| formula | symmetry | case | theory | remark | result |
|---|---|---|---|---|---|
| Be2SSe | No. 115 | - | HSE06 | - | lowest zone-center optical phonon frequency (negative if imaginary) 193.8 1/cm |
| Al3In3As4Sb2 | No. 8 | - | r²SCAN | - | average electron effective mass 0.07 mₑ |
| AlZnBO4 | No. 82 | - | DD-r2SCANH | - | theoretical minimum direct energy gap 8.318 eV |
| AgY2Li | No. 123 | - | r²SCAN | - | E_form -0.1 eV atom⁻¹ |
| VBi2O5 | No. 36 | - | HSE06 | - | largest on-site spin moment 1.019 μB |
| AuPdSc2 | No. 123 | - | HSE06 | - | Debye temperature ΘD from the average sound velocity 278.3 K |
| Ba3In2O6 | I4/mmm | -1% biaxial strain in the (110) plane | r²SCAN | - | static relative permittivity 21 |
| Pt2RhTi3 | No. 123 | - | r²SCAN | - | V/N 15 A^3/atom |
| In2PAs | No. 160 | +3% isotropic strain within the (0001) plane | r²SCAN | - | lowest zone-center optical phonon frequency (negative if imaginary) 39.82 1/cm |
| luzonite-type Ga3InP4 | - | - | HSE06 | doubtful: it includes the strain energy of another functional's geometry | ΔH_mix relative to InP (F-43m) and GaP (F-43m) 22.07 meV/atom |
| AgZr4Hf | No. 123 | - | PBEsol | - | bulk modulus 105 GPa |
| Ga4Pt2ZrHf | No. 38 | - | r²SCAN | - | lowest zone-center optical phonon frequency (negative if imaginary) 77.05 1/cm |